Calculated properties

I4₁/a SrMoO₄(001)/R3̄ La₄Ti₃O₁₂(101̄4) stack by r2SCAN+rVV10 with HSE06 band edges => hole barrier from SrMoO₄ into La₄Ti₃O₁₂ -1.48 eV, electron barrier from La₄Ti₃O₁₂ into SrMoO₄ -0.79 eV
R3̄m GaGeTe(0001)/R3̄m LaSb₅O₁₂(101̄1) stack by r2SCAN+rVV10 with HSE06 band edges => hole barrier from GaGeTe into LaSb₅O₁₂ 2.77 eV, electron barrier from LaSb₅O₁₂ into GaGeTe -1.13 eV
F4̄3m InP(110)/Aea2 Si₂CN₄(100) stack by r2SCAN+rVV10 with HSE06 band edges => hole barrier from InP into Si₂CN₄ 1.12 eV, electron barrier from Si₂CN₄ into InP -3.27 eV
P63/mmc InSe(0001) on P41212 SiO2(001) by r2SCAN+rVV10 with HSE06 band edges => hole barrier from InSe into SiO₂ 3.14 eV, electron barrier from SiO₂ into InSe -3.29 eV
F-43m BP(110) on Cc Cu2GeSe3(010) by r2SCAN+rVV10 with HSE06 band edges => hole barrier from BP into Cu₂GeSe₃ -0.25 eV, electron barrier from Cu₂GeSe₃ into BP 1.22 eV
Fd-3m Co3O4(100) on Pm-3m BaZrO3(100) by r2SCAN+rVV10 with HSE06 band edges => hole barrier from Co₃O₄ into BaZrO₃ -0.45 eV, electron barrier from BaZrO₃ into Co₃O₄ -1.93 eV
F-43m CdSe(100) on P4mm BaTiO3(100) by r2SCAN+rVV10 with HSE06 band edges => hole barrier from CdSe into BaTiO₃ 2.23 eV, electron barrier from BaTiO₃ into CdSe 0.34 eV
I4̄2d CdSnAs₂(101)/I4̄2d ZnSnSb₂(101) stack by r2SCAN+rVV10 with dielectric-dependent hybrid r2SCAN band edges (remark: not checked against measurements) => hole barrier from CdSnAs₂ into ZnSnSb₂ -0.52 eV, electron barrier from ZnSnSb₂ into CdSnAs₂ -0.66 eV
I4/mcm BaTe₂(101)/P6₃/mmc MnTe(101̄0) stack by r2SCAN+rVV10 with HSE06 band edges => hole barrier from BaTe₂ into MnTe -0.14 eV, electron barrier from MnTe into BaTe₂ -0.13 eV
Pm3̄m BaZrO₃(110)/Fd3̄m MgSc₂S₄(110) stack by r2SCAN+rVV10 with HSE06 band edges => hole barrier from BaZrO₃ into MgSc₂S₄ -1.90 eV, electron barrier from MgSc₂S₄ into BaZrO₃ 0.18 eV
I-42d CdSiAs2(110) on I-42d ZnSnP2(110) by r2SCAN+rVV10 (remark: not checked against measurements) => hole barrier from CdSiAs₂ into ZnSnP₂ 0.09 eV, electron barrier from ZnSnP₂ into CdSiAs₂ -0.09 eV
R3m GeTe(11-20) on P4/nmm PbClF(001) by r2SCAN+rVV10 with HSE06 band edges => hole barrier from GeTe into PbClF 3.44 eV